DFT results

Formula  Case  Theory  Remark  Switching barrier [meV per formula unit]  Energy of the reversed state relative to the start, with the dopants left in place [meV per formula unit]  Spontaneous polarization (half the charge switched along c) [μC/cm²]
wurtzite AlN alloyed with Sr and Hf at 4.17% and 4.17% of the cation sites, respectively  stress-free, one quasi-random Al44Sr2Hf2N48 cell, uniform polarization reversal through the layered hexagonal structure  r²SCAN  not checked against measurements  248.2  12.4  128.1